Computed values

Compound  Theory  Remark  log10 of the reverse rate constant in s⁻¹ at 300 °C, per site at unit coverages
elementary step Zn(C₂H₅)₂F* + * → Zn(C₂H₅)₂* + F* on Ir(111)  harmonic transition-state theory on rev-vdW-DF2  this method missed its lab check on barriers; only an estimate, as no saddle converged; a reactant or product has no intact minimum  8.0
the reaction BBr2* → BBr* + Br* on Mo(110)  harmonic transition-state theory on rev-vdW-DF2  this method missed its lab check on barriers; no saddle, as the path falls straight to the products; a reactant or product has no intact minimum  3.4
reaction RuH₂(PF₃)₄* + H* → RuH(PF₃)₄* + H₂* on the Ru(0001) surface  harmonic transition-state theory on RPBE//rev-vdW-DF2  a bond is so stretched that an adsorbate may be little more than its pieces; only an estimate, as no saddle converged  6.2
reaction TaH(Cp)* → TaH* + (Cp)* on Si-terminated TaSi2(10-12)  harmonic transition-state theory on rev-vdW-DF2  this method missed its lab check on barriers; the surface itself rearranges  8.3